Ag11 In4 Mg9 [Cmmm]; r2SCAN, from the optical spectrum; free-carrier plasma energy: 5.08 eV
B2 ZrCo [Pm-3m]; r2SCAN, from the optical spectrum; free-carrier plasma energy: 5.13 eV
CoRu7 [P-6m2]; r2SCAN, from the optical spectrum; free-carrier plasma energy: 4.98 eV
In3 Mg1 Sc5 [P6_3/mcm], wavelength: 633, thickness: 10; PBEsol, from the optical spectrum; free-carrier plasma energy: 2.13 eV
Pd5 Se8 [F-43m]; r2SCAN, from the optical spectrum; free-carrier plasma energy: 1.48 eV
Bi3 La2 Sn3 [Pmmm]; r2SCAN+rVV10, from the optical spectrum; free-carrier plasma energy: 6.23 eV
Au1 Ca1 P1 [P6_3/mmc], wavelength: 633, thickness: 10; PBEsol, from the optical spectrum; free-carrier plasma energy: 1.56 eV
Pd13 Te2 [C2/m]; r2SCAN, from the optical spectrum; free-carrier plasma energy: 3.50 eV
Zr6CN2 [P42/mnm]; r2SCAN, from the optical spectrum; free-carrier plasma energy: 3.12 eV
As1 Cu2 S4 [I-42m]; r2SCAN+rVV10, from the optical spectrum; free-carrier plasma energy: 2.53 eV
In1 Mn2 Ti3 [P4/mmm]; r2SCAN, from the optical spectrum; free-carrier plasma energy: 2.69 eV
Nb5 Ta6 [C2/m]; r2SCAN+rVV10, from the optical spectrum; free-carrier plasma energy: 7.17 eV
Bi3PS2 [C2/c]; r2SCAN+rVV10, from the optical spectrum; free-carrier plasma energy: 5.08 eV
Co1 Fe3 Nb2 [P6_3/mmc]; r2SCAN, from the optical spectrum; free-carrier plasma energy: 2.80 eV
Fe7 Mn6 [R-3m]; r2SCAN, from the optical spectrum; free-carrier plasma energy: 2.00 eV
GaTi3N2 [P63/mmc], wavelength: 633, thickness: 10; r2SCAN, from the optical spectrum; free-carrier plasma energy: 2.75 eV
ordered Sc1.5In0.5N [P6_3/mmc]; r2SCAN, from the optical spectrum; free-carrier plasma energy: 4.12 eV
Sc7Sn3N2 [I4/mmm]; r2SCAN, from the optical spectrum; free-carrier plasma energy: 2.33 eV
Co1 O2 Pt1 [R-3m]; r2SCAN, from the optical spectrum; free-carrier plasma energy: 4.82 eV
Ga4 Sr3 [Immm]; r2SCAN, from the optical spectrum; free-carrier plasma energy: 2.74 eV
Al5 Ir6 Mg1 [Immm]; r2SCAN, from the optical spectrum; free-carrier plasma energy: 5.33 eV
Ba1 Cu4 O4 [P4/nbm]; r2SCAN, from the optical spectrum; free-carrier plasma energy: 0.86 eV
Cd5 Na3 [I-4m2]; r2SCAN+rVV10, from the optical spectrum; free-carrier plasma energy: 5.39 eV
AlTi4N3 MAX phase; r2SCAN, from the optical spectrum; free-carrier plasma energy: 1.68 eV
Dy4SnTe3 [R-3m]; r2SCAN+rVV10, from the optical spectrum; free-carrier plasma energy: 3.74 eV
Pd5 Te2 [C2/m]; r2SCAN, from the optical spectrum; free-carrier plasma energy: 4.10 eV
Ti3P [P42/n]; r2SCAN, from the optical spectrum; free-carrier plasma energy: 1.50 eV
In3 Se4 [R-3m]; r2SCAN, from the optical spectrum; free-carrier plasma energy: 3.34 eV
Mg1 Th1 [Pm-3m]; r2SCAN, from the optical spectrum; free-carrier plasma energy: 3.76 eV
Au2 Ca1 In1 [P6_3/mmc], wavelength: 633, thickness: 10; r2SCAN, from the optical spectrum; free-carrier plasma energy: 5.60 eV
Au1 La2 Rh1 [P2_1/m]; r2SCAN, from the optical spectrum; free-carrier plasma energy: 3.84 eV
Ge1 Hf3 [P4_2/n]; r2SCAN, from the optical spectrum; free-carrier plasma energy: 1.79 eV